We ran r2SCAN+rVV10 on Ca2CoSi (space group Fmm2, no. 42) and found that its monolayer thickness excluding van der Waals radii is 3.69 angstrom, its interlayer spacing in the crystal is 7.61 angstrom and its shortest interlayer contact distance d_min is 4.17 angstrom.
When BiScBr6 (space group C2, no. 5) is calculated with r2SCAN+rVV10, the monolayer thickness excluding van der Waals radii is 3.14 angstrom, the interlayer spacing in the crystal is 6.30 angstrom and the shortest interlayer contact distance d_min is 3.81 angstrom.
We ran r2SCAN+rVV10 on NpCl2F2 (space group P-1, no. 2) and found that its monolayer thickness excluding van der Waals radii is 3.51 angstrom, its interlayer spacing in the crystal is 5.91 angstrom and its shortest interlayer contact distance d_min is 3.17 angstrom.
When LaOI (lanthanum oxide iodide) (space group P4/nmm, no. 129) is calculated with r2SCAN+rVV10, the monolayer thickness excluding van der Waals radii is 6.16 angstrom, the single-layer strain on separation from the parent crystal is -0.3 %, the interlayer spacing in the crystal is 9.14 angstrom and the shortest interlayer contact distance d_min is 4.22 angstrom.
We ran r2SCAN+rVV10 on Ba8Pt3Ag (space group R-3m, no. 166) and found that its monolayer thickness excluding van der Waals radii is 3.33 angstrom, its single-layer strain on separation from the parent crystal is 0.2 %, its interlayer spacing in the crystal is 7.33 angstrom and its shortest interlayer contact distance d_min is 4.68 angstrom.
We ran r2SCAN+rVV10 on NbVCSe2 (space group P3m1) and found that its monolayer thickness excluding van der Waals radii is 5.72 angstrom, its single-layer strain on separation from the parent crystal is 0.0 %, its interlayer spacing in the crystal is 8.95 angstrom and its shortest interlayer contact distance d_min is 3.73 angstrom.
When PdO2 (palladium(IV) oxide) (space group P63mc, no. 186) is calculated with r2SCAN+rVV10, the monolayer thickness excluding van der Waals radii is 1.96 angstrom, the single-layer strain on separation from the parent crystal is -0.5 %, the interlayer spacing in the crystal is 4.19 angstrom and the shortest interlayer contact distance d_min is 2.86 angstrom.
When InGeTe3 (space group R-3, no. 148) is calculated with r2SCAN+rVV10, the monolayer thickness excluding van der Waals radii is 3.80 angstrom, the single-layer strain on separation from the parent crystal is 0.0 %, the interlayer spacing in the crystal is 7.20 angstrom and the shortest interlayer contact distance d_min is 4.12 angstrom.